Computed values

Formula, Symmetry, Method, Result
ZnFeAs, P4/nmm, r2SCAN meta-GGA, formation energy -0.10 eV atom⁻¹
SnBaRb2Te4, I-42m, the RPA on the volume (on PBEsol's orbitals), V_0 (RPA) 39.04 Å³ per atom
Nb2Ni7Si5, I4/mmm, r2SCAN meta-GGA, magnetic moment per atom 0.00 μB per atom
MnBO3, P21/c, r2SCAN+U, maximum local magnetic moment 3.45 μB; spontaneous magnetization 1.02 T; E(lowest non-FM order) − E(FM) 5 meV per magnetic atom
RbCdP7, P-3, r2SCAN meta-GGA, computed bandgap energy 2.26 eV
Li7GaSi2, R3m, r2SCAN meta-GGA, magnetic moment per atom 0.00 μB per atom
AgCsTe2, P4/nmm, r2SCAN+rVV10, computed bandgap energy 0.00 eV
LiNbN2, P2/m, r2SCAN+rVV10, cell volume per atom 11.0 Å³ per atom